{"compound": "HfMoP2 (010) surface", "space_group": "Imm2, No. 44", "system": "5.1 Å film", "method": "DFT-PBE", "electron work function [eV]": 4.33}
{"compound": "Mo3ReS5Se3", "space_group": "Pm, No. 6", "system": "As on the Se site (site 2 of 3), 1 in 6", "method": "DFT (LDA)", "remark": "doubtful: it includes the strain energy of another functional's geometry", "substitution energy [eV]": 0.20}
{"compound": "Nb3N5", "space_group": "Cmcm", "system": "(001) surface, 10.3 Å film", "method": "DFT-PBE", "specific surface energy [J/m2]": 1.32}
{"compound": "phenacite-type Ge3N4 (0001) surface", "system": "4.6 Å film", "method": "DFT-PBEsol", "VBM depth below vacuum [eV]": 6.14}
{"compound": "CdZnTe2", "space_group": "R3m", "system": "(11-20) surface, 9.0 Å film", "method": "PET-OMat-S (machine-learned potential)", "specific surface energy [J/m2]": 0.18}
{"compound": "ordered In0.5Ga0.25Al0.25Sb0.5As0.5", "space_group": "Cm, No. 8", "method": "PET-OMAD-S (machine-learned potential)", "formation enthalpy [eV per atom]": -0.15}
{"compound": "As2Te3", "space_group": "C2/m", "system": "sheet, 1 layer", "method": "CHGNet 0.3.0+D3(BJ) (machine-learned potential)", "energy of cleavage [J/m2]": 0.54}
{"compound": "GeMoSi (010) surface", "space_group": "Cmmm, No. 65", "system": "4.0 Å film", "method": "DFT-PBEsol", "electron work function [eV]": 4.45}
{"compound": "Al2BN3", "space_group": "Amm2, No. 38", "method": "rev-vdW-DF2", "volume [Å3/atom]": 11.0}
{"compound": "B3GaP2Sb2", "space_group": "Cmm2, No. 35", "method": "DFT-PBEsol", "maximum zone-centre vibrational frequency of the computational cell [cm-1]": 634.8, "mixing enthalpy with respect to P-43m GaB3P4 and P-43m GaB3Sb4 [meV per atom]": 106.4}
{"compound": "AgAlSSe", "space_group": "Cc", "method": "DFT-PBE", "volume [Å3/atom]": 23.4}
{"compound": "ordered Sn0.5Ge0.5Se0.25Te0.75 (010) surface", "space_group": "Cm, No. 8", "system": "8.6 Å film", "method": "RPBE", "calculated direct band gap [eV]": 0.853}
{"compound": "TiSnGe4Si2O16", "space_group": "Pmm2", "method": "rigid-ion Morse (force field)", "isotropic aggregate VS [km/s]": 4.954, "Debye temperature derived from elastic moduli [K]": 774.1}
{"compound": "AsFeNa", "system": "film with its surfaces parallel to the (100) planes, about 8 Å thick (on the ordered crystal's own axes), with Sn for the outermost As", "method": "revPBE", "electron work function [eV]": 3.39}
{"compound": "LaO4Ta (010) surface", "space_group": "P2/c, No. 13", "system": "5.7 Å film", "method": "DFT-PBEsol", "calculated band gap [eV]": 4.29}
{"compound": "ordered HfSe1.25Te0.75", "space_group": "Cm, No. 8", "method": "optB86b-vdW", "remark": "doubtful: it includes the strain energy of another functional's geometry", "formation enthalpy [eV per atom]": -1.14}